Computed values

- HF2⁻ attack on a Si(OH)F2-OSi(OH)3 cluster representing SiO2 with Si–O bond rupture in aqueous medium, 3 further explicit waters, etchant at 1 mol/L, associative path: ωB97M-V/SMD//B3LYP-D4 (remark: this method missed its lab check) relative electronic energy of the pre-reactive complex (separated reactants set to zero) -78.4 kJ mol⁻¹, relative electronic energy of TS1 (Si–F formation and H transfer, separated reactants set to zero) -61.5 kJ mol⁻¹, electronic energy change from the separated reactants to the first intermediate (adduct) -99.0 kJ mol⁻¹, electronic energy of the second transition state relative to the separated reactants (Si-F forms and H transfer) -55.2 kJ/mol, electronic energy change on forming the second intermediate (an adduct) from the isolated reactants -85.2 kJ mol⁻¹, electronic energy ΔE of the third TS (transfer of H) measured from the isolated reactants -85.4 kJ mol⁻¹
- the aqueous cleavage of the Si-N bond of Si(OH)3-NHSi(OH)3 (a cluster model of silicon nitride) by acid hydrolysis with H3O⁺, 3 further explicit waters, etchant at 1 mol/L, associative path: ωB97M-V/SMD//B3LYP-D4 (remark: this method missed its lab check) relative electronic energy of the pre-reactive complex (separated reactants set to zero) -57.6 kJ mol⁻¹, electronic energy of the Si–O bond-forming first transition state with respect to the separated reactants -39.6 kJ mol⁻¹, ΔE_elec of the intermediate (adduct) vs. separated reactants -57.5 kJ mol⁻¹, ΔE(TS2, Si–N cleavage + H transfer) vs. separated reactants -41.4 kJ mol⁻¹, electronic energy of the post-reaction complex with respect to the separated reactants -118.3 kJ mol⁻¹
- the aqueous cleavage of the Si-N bond of Si(NH2)3-N(SiH3)2 (a cluster model of silicon nitride) by two HF, 3 further explicit waters, etchant at 1 mol/L, its parts already together, associative path: ωB97M-V/SMD//B3LYP-D4 (remark: this method missed its lab check) relative electronic energy of the pre-reactive complex (separated reactants set to zero) -66.1 kJ mol⁻¹, electronic energy of the Si–F bond-forming first transition state with respect to the separated reactants -61.1 kJ mol⁻¹, electronic energy change from the separated reactants to the first intermediate (adduct) -113.5 kJ mol⁻¹, ΔE_elec of transition state TS2 (2-fold H transfer) vs. separated reactants -96.7 kJ mol⁻¹, electronic energy change on forming the second intermediate (an adduct) from the isolated reactants -145.2 kJ mol⁻¹, electronic energy at the third saddle point (forming Si···F bond) with the separated reactants taken as zero -134.3 kJ mol⁻¹
- aqueous cleavage of the Si-Si bond of Si(BH3⁻)(SiH3)(OH)-SiH3 (a cluster model of silicon with boron) by OH⁻, 3 further explicit waters, etchant at 1 mol/L, associative path: ωB97M-V/SMD//B3LYP-D4 (remark: this method missed its lab check; continuum solvation is poor at so high a charge) relative electronic energy of the pre-reactive complex (separated reactants set to zero) -51.6 kJ mol⁻¹, electronic energy of the Si–O bond-forming first transition state with respect to the separated reactants 1.5 kJ mol⁻¹, electronic energy change from the separated reactants to the first intermediate (adduct) -11.1 kJ mol⁻¹, ΔEel(TS2, Si–Si cleavage) vs. separated reactants -8.7 kJ mol⁻¹, Eel(INT2, bond cleaved, new group on the center) − Eel(separated reactants) -53.5 kJ mol⁻¹, electronic energy ΔE of the third TS (transfer of H) measured from the isolated reactants -26.4 kJ mol⁻¹
- aqueous-phase Si–C scission by OH⁻ in the Si(CH2SiH3)F2-CH2SiH3 cluster model of SiC or SiCO, 3 further explicit waters, etchant at 1 mol/L, associative path: ωB97M-V/SMD//B3LYP-D4 (remark: this method missed its lab check) relative electronic energy of the pre-reactive complex (separated reactants set to zero) -27.3 kJ mol⁻¹, relative electronic energy of TS1 (Si–O formation and H transfer, separated reactants set to zero) -26.6 kJ mol⁻¹, ΔE_elec of the intermediate (adduct) vs. separated reactants -101.5 kJ mol⁻¹, ΔE(TS2, Si–C cleavage + H transfer) vs. separated reactants 31.7 kJ mol⁻¹, electronic energy of the post-reaction complex with respect to the separated reactants -172.7 kJ mol⁻¹
- HF2⁻ attack on a SiH2(OH)-Ge(SiH3)3 cluster representing SiGe with Si–Ge bond rupture in aqueous medium, 3 further explicit waters, etchant at 1 mol/L, associative path: ωB97M-V/SMD//B3LYP-D4 (remark: this method missed its lab check) relative electronic energy of the pre-reactive complex (separated reactants set to zero) -40.9 kJ mol⁻¹, electronic energy change from the separated reactants to the first intermediate (adduct) -43.6 kJ mol⁻¹, Eel(INT2, bond cleaved, new group on the center) − Eel(separated reactants) -65.6 kJ mol⁻¹, electronic energy ΔE of the third TS (transfer of H) measured from the isolated reactants -36.7 kJ mol⁻¹, electronic energy of the post-reaction complex with respect to the separated reactants -149.6 kJ mol⁻¹
- ethylenediamine-mediated hydrolysis of the Si–O linkage in the SiO2 model compound Si(OH)3-OSi(OH)3 under aqueous conditions, 3 further explicit waters, etchant at 1 mol/L, associative path: ωB97M-V/SMD//B3LYP-D4 (remark: this method missed its lab check) relative electronic energy of the pre-reactive complex (separated reactants set to zero) -84.3 kJ mol⁻¹, relative electronic energy of TS1 (Si–O formation and H transfer, separated reactants set to zero) -43.2 kJ mol⁻¹, ΔE_elec of the intermediate (adduct) vs. separated reactants -66.5 kJ mol⁻¹, electronic energy of the second transition state (Si–O bond breaking) with respect to the isolated reactants -48.4 kJ mol⁻¹, electronic energy of the post-reaction complex with respect to the separated reactants -80.6 kJ mol⁻¹
- Ge-Ge cleavage by OH⁻(aq) in SiGe modeled as the GeH(SiH3)2-GeH3 cluster, 3 further explicit waters, etchant at 1 mol/L, direct path with no adduct: ωB97M-V/SMD//B3LYP-D4 (remark: this method missed its lab check) relative electronic energy of the pre-reactive complex (separated reactants set to zero) -24.0 kJ mol⁻¹, electronic energy of the first transition state relative to the separated reactants (Ge-O forms, Ge-Ge breaks and H transfer) 28.2 kJ/mol, electronic energy of the intermediate (bond cleaved, new group on the center) relative to the separated reactants 22.8 kJ mol⁻¹, ΔE(TS2, H transfer) relative to separated reactants 72.3 kJ mol⁻¹, electronic energy of the post-reaction complex with respect to the separated reactants 1.0 kJ mol⁻¹